1. In4Ga2P3As3 (Cm), -1% biaxial strain in the (001) plane: PET-MAD-S 1.6 (machine-learned potential) strain energy 2.043 meV/atom, mean biaxial stress (tension positive) -1.324 GPa
2. monoclinic Pb₂CGe (Cm): GGA-PBE (remark: doubtful: it includes the strain energy of another functional's geometry) enthalpy of formation 0.91 eV/atom
3. cubic SnPdZr (F-43m): GGA-PBEsol arithmetic mean of the Voigt and Reuss shear moduli 61.73 GPa, Young's modulus E in the Hill approximation 160.3 GPa, elastic tensor component C11 202.7 GPa, elastic tensor component C12 97.28 GPa, elastic tensor component C44 68.61 GPa
4. CaIrO3-type CoNaF₃: WC (remark: doubtful: it includes the strain energy of another functional's geometry) enthalpy of formation -2.06 eV/atom